DFT results

* Ir(111) slab with a single I-for-Ir substitution at 2.2 Å depth: rev-vdW-DF2 vertical position of I above the clean surface's outermost atoms -1.87 angstrom, deviation of the iodine atom from the regular lattice position 0.31 angstrom, nearest I–Ir separation 2.66 angstrom, net charge on iodine (Bader partitioning) 0.67 e, maximum host-atom displacement Δr_max 0.22 angstrom
* a Zn vacancy with added 2 H near the interface of amorphous HfO2 on amorphous InGaZn4O7, 2.2 Å into the amorphous InGaZn4O7 from interface 1: DFT-HSE06 (remark: one site in one model; the defect moves or rebonds away from this site; includes a wider rearrangement of the stack; the passivant doesn't stay bonded at the defect; not checked against measurements) energy required to remove 2 H as free atoms, with the charge staying at +2 8.95 eV, E_b relative to 2 free H atoms (positive if bound), E_F at the VBM of a-InGaZn₄O₇ 11.02 eV, −ΔE for the capture of 2 free H atoms, E_F at midgap of a-InGaZn₄O₇ 9.26 eV